Simulation summary

Q: What does HSE06 give for Al5P2AsSb2 (space group R3m)?
A: The theoretical smallest direct gap is 1.167 eV.

Q: What does r2SCAN+D3(BJ) give for a sheet of W2S3Te (space group C2/m) (2 layers)?
A: The theoretical smallest direct gap is 1.660 eV.